Computed values

DD-r2SCANH with spin-orbit coupling run on Ra2SnCl6 [P31m] finished: minimum direct energy gap less the fundamental gap with the dielectric-dependent hybrid DD-r²SCANH = 0.60 eV
DD-r2SCANH with spin-orbit coupling run on Cs2SiF6 [Fm-3m] finished: minimum direct energy gap less the fundamental gap with the dielectric-dependent hybrid DD-r²SCANH = 0.05 eV
DD-r2SCANH run on Mg(PO2F2)2·2H2O [P-1] finished: minimum direct energy gap less the fundamental gap with the dielectric-dependent hybrid DD-r²SCANH = 0.00 eV
DD-r2SCANH with spin-orbit coupling run on 3R-MoSe2 finished: minimum direct energy gap less the fundamental gap with the dielectric-dependent hybrid DD-r²SCANH = 0.36 eV
DD-r2SCANH with spin-orbit coupling run on PbAl2Te4 [I422] finished: minimum direct energy gap less the fundamental gap with the dielectric-dependent hybrid DD-r²SCANH = 0.07 eV
DD-r2SCANH with spin-orbit coupling run on K2Li4Te3 [I4/mmm] finished: minimum direct energy gap less the fundamental gap with the dielectric-dependent hybrid DD-r²SCANH = 0.00 eV
DD-r2SCANH with spin-orbit coupling run on PbPtF6 [R-3] finished: minimum direct energy gap less the fundamental gap with the dielectric-dependent hybrid DD-r²SCANH = 0.46 eV
DD-r2SCANH with spin-orbit coupling run on RbK3O2 [P4/nmm] finished: minimum direct energy gap less the fundamental gap with the dielectric-dependent hybrid DD-r²SCANH = 0.02 eV
DD-r2SCANH with spin-orbit coupling run on Cs2PbHgF6 [Fm-3m] finished: minimum direct energy gap less the fundamental gap with the dielectric-dependent hybrid DD-r²SCANH = 0.86 eV
DD-r2SCANH run on Al2(HPO4)(H2PO4)(PO4) [P1] finished: minimum direct energy gap less the fundamental gap with the dielectric-dependent hybrid DD-r²SCANH = 0.00 eV
DD-r2SCANH with spin-orbit coupling run on Li5TcO6 [C2/m] finished: minimum direct energy gap less the fundamental gap with the dielectric-dependent hybrid DD-r²SCANH = 0.12 eV
DD-r2SCANH with spin-orbit coupling run on CaIn2S4 [R-3m] finished: minimum direct energy gap less the fundamental gap with the dielectric-dependent hybrid DD-r²SCANH = 0.00 eV